Al at the Σ17 (410)[001] symmetric tilt grain boundary in fcc Cu, taking the place of copper atoms, 3.79 solute atoms per square nanometre by LAK + Landauer transport (remark: the same calculation in r2SCAN missed its lab check on pure metals' clean boundaries; may not be converged) => specific resistance added to the clean boundary's 0.054 fΩ m², specific resistance 0.187 fΩ m², mean electron reflection probability 17.5 %, Landauer conductance per area 0.9352 ×10¹⁵ S/m²
Si solute at the Σ9 (114)[1-10] STGB in bcc Mo, taking the place of molybdenum atoms, 1.19 solute atoms per square nanometre by LAK + Landauer transport (remark: the same calculation in r2SCAN missed its lab check on pure metals' clean boundaries) => specific resistance added to the clean boundary's -0.046 fΩ m², specific resistance 0.911 fΩ m², mean electron reflection probability 51.9 %, Landauer conductance per area 0.5700 ×10¹⁵ S/m²
interstitial H atom at the (310) boundary of a Σ5 [001] symmetric tilt bicrystal of CsCl-type NiAl, 1.29 at/nm² of solute by r2SCAN + Landauer transport (remark: this method missed its lab check on pure metals' clean boundaries) => specific resistance added to the clean boundary's 0.020 fΩ m², specific resistance 0.595 fΩ m², mean electron reflection probability 37.3 %, Landauer conductance per area 0.6274 ×10¹⁵ S/m²
Mo at the symmetric tilt GB in hcp Ru with boundary plane (10-13) and tilt axis [1-210], taking the place of ruthenium atoms, 4.5 solute atoms per square nanometre by PBEsol + Landauer transport (remark: the same calculation in r2SCAN missed its lab check on pure metals' clean boundaries; may not be converged) => specific resistance added to the clean boundary's 0.076 fΩ m², specific resistance 0.396 fΩ m², mean electron reflection probability 40.9 %, Landauer conductance per area 1.033 ×10¹⁵ S/m²
Mn segregated at the fcc Rh Σ5 (210)[001] symmetric tilt GB, taking the place of rhodium atoms, 6.19 solute atoms per square nanometre by r2SCAN + Landauer transport (remark: this method missed its lab check on pure metals' clean boundaries; what a magnetic solute adds depends strongly on the functional; may not be converged) => specific resistance added to the clean boundary's 0.242 fΩ m², specific resistance 0.550 fΩ m², mean electron reflection probability 56.5 %, Landauer conductance per area 1.026 ×10¹⁵ S/m²
phosphorus incorporated on the silicon sublattice at the [1-10]-axis (112) symmetric tilt grain boundary of C11b-phase MoSi2, 1.22 at/nm² of solute by r2SCAN + Landauer transport (remark: this method missed its lab check on pure metals' clean boundaries; may not be converged; sensitive to the cell, as the crystal has few channels) => specific resistance added to the clean boundary's -3.7 fΩ m², specific resistance 11.2 fΩ m², mean electron reflection probability 59.3 %, Landauer conductance per area 0.05294 ×10¹⁵ S/m²
Cu substituting for Co at the Σ11 (113)[1-10] symmetric tilt grain boundary in fluorite CoSi2, 1.07 solute atoms per nm² by r2SCAN + Landauer transport (remark: this method missed its lab check on pure metals' clean boundaries; the solute hardly binds there; the solute's site lies off the boundary plane; may not be converged) => specific resistance added to the clean boundary's -0.16 fΩ m², specific resistance 1.82 fΩ m², mean electron reflection probability 59.4 %, Landauer conductance per area 0.3257 ×10¹⁵ S/m²
(011) twin boundary in C54 TiSi2 decorated with N interstitials, 0.88 solutes/nm², a < b < c setting by LAK + Landauer transport (remark: the same calculation in r2SCAN missed its lab check on pure metals' clean boundaries; may not be converged) => specific resistance added to the clean boundary's 0.181 fΩ m², specific resistance 0.991 fΩ m², mean electron reflection probability 37.9 %, Landauer conductance per area 0.3825 ×10¹⁵ S/m²
MnP-type NiSi (110) twin boundary with W in place of Si, 1.47 at/nm² of solute by PBEsol + Landauer transport (remark: the same calculation in r2SCAN missed its lab check on pure metals' clean boundaries; may not be converged) => specific resistance added to the clean boundary's 0.38 fΩ m², specific resistance 1.53 fΩ m², mean electron reflection probability 48.5 %, Landauer conductance per area 0.3178 ×10¹⁵ S/m²
Mg_Al substitution at the Σ3 (112)[1-10] STGB in CsCl-type RuAl, 2.29 at/nm² of solute by r2SCAN + Landauer transport (remark: this method missed its lab check on pure metals' clean boundaries; may not be converged) => specific resistance added to the clean boundary's 0.044 fΩ m², specific resistance 0.700 fΩ m², mean electron reflection probability 48.9 %, Landauer conductance per area 0.6988 ×10¹⁵ S/m²
Ta segregated at the fcc Ir Σ5 (210)[001] symmetric tilt GB, taking the place of iridium atoms, 1.21 solute atoms per square nanometre by PBEsol+SOC + Landauer transport (remark: the same calculation in r2SCAN missed its lab check on pure metals' clean boundaries; may not be converged) => specific resistance added to the clean boundary's 0.074 fΩ m², specific resistance 0.570 fΩ m², mean electron reflection probability 52.7 %, Landauer conductance per area 0.9246 ×10¹⁵ S/m²
L12 Al3Sc Σ5 (310)[001] STGB containing Mn substituted for Al, 1.89 at/nm² of solute by PBEsol + Landauer transport (remark: the same calculation in r2SCAN missed its lab check on pure metals' clean boundaries; the functionals differ widely on the added resistance; what a magnetic solute adds depends strongly on the functional; may not be converged) => specific resistance added to the clean boundary's 0.1 fΩ m², specific resistance 1.86 fΩ m², mean electron reflection probability 52.0 %, Landauer conductance per area 0.2791 ×10¹⁵ S/m²